Calculated properties

PbO2 (lead dioxide) (space group Pnnm, No. 58), (001) surface plane, thickness t = 8.5 Å by GGA-PBEsol -> ⟨d_NN⟩ 2.107 Å, slab thickness between the outermost nuclei 7.085 Å, minimum atomic pair distance r_min 2.047 Å
Co1 Ge4 Pt1 (space group R-3m, No. 166) by PET-OMat-S (machine-learned potential) -> Voigt–Reuss–Hill shear modulus 31.70 GPa, Hill Young's modulus E_H 87.34 GPa, elastic modulus C11 157.1 GPa, elastic modulus C12 92.82 GPa, elastic modulus C13 103.6 GPa, elastic modulus C33 155.8 GPa
Nb2 S6 Se4 Sn3 (space group Cm, No. 8), freestanding sheet, thickness 1 layer by HISS -> E_vac − E_CBM 5.38 eV
Ag6 Mg8 Sn1 (space group R-3, No. 148), (10-11) surface plane, thickness t = 12.8 Å by HSE -> work function φ 3.98 eV
Cs1 K1 Mg1 S4 Sn1 (space group I222, No. 23) by GGA-PBEsol -> formation energy -1.04 eV atom⁻¹
Ba2 Cu2 Mg1 (space group P4/mbm, No. 127) by HSE -> electronic DOS in a window of about ±0.4 eV centered on the Fermi energy 0.608 states/eV per atom
Au1 C1 Zr2 (space group Cmcm, No. 63), (100) surface plane, thickness t = 6.5 Å by r²SCAN -> surface formation energy 2.15 J m-2
Eu1 Rh1 Si3 (space group I4mm, No. 107), (100) surface plane, thickness t = 6.2 Å by GGA-PBEsol -> surface formation energy 1.34 J m-2
Pd3Te2 (space group Cmcm), (100) surface, 5.8 Å film by BEEF-vdW -> work function φ 4.82 eV
F1 K1 Se2 Zr1 (space group P21/m, No. 11), point defect I_Se (5-fold site), 1 of 16 replaced by PET-OMAD-S (machine-learned potential) -> substitution energy E_sub 0.11 eV
ScI3 (scandium iodide) (space group R-3, No. 148) by HISS -> theoretical smallest valence-to-conduction band gap at the same k-point 3.829 eV
fergusonite lutetium niobate, point defect Pt_Lu, 1 of 4 replaced by r²SCAN+rVV10 -> total magnetic moment per cell 1 μ_B, maximum atom-resolved spin moment 0.554 μ_B
Ga2 La1 (space group Cmmm, No. 65), ε_biaxial = -2.4%, strain plane (11-20) by GGA-PBEsol -> electronic DOS in a window of about ±0.4 eV centered on the Fermi energy 0.656 states/eV per atom
Co2 Sn1 Zr2 (space group P4/mbm, No. 127), (101) surface plane, thickness t = 11.9 Å by GGA-PBEsol -> electronic DOS in a window of about ±0.2 eV centered on the Fermi energy 0.883 states/eV per atom
Ag14 Co1 Ni1 (space group Cmmm, No. 65) by HSE -> theoretical energy band gap 0.00 eV
Cr2MoVN4 (space group P-6m2) by OFR2 -> electronic DOS in a window of about ±0.4 eV centered on the Fermi energy 0.509 states/eV per atom